DFT results

According to HSEsol, Nb₄Co₄SiGe₃ (P4̄3m, cubic) (remark: doubtful: it includes the strain energy of another functional's geometry) has an energy of mixing from NbCoGe and NbCoSi in the F-43m structure of 0.407 meV/atom.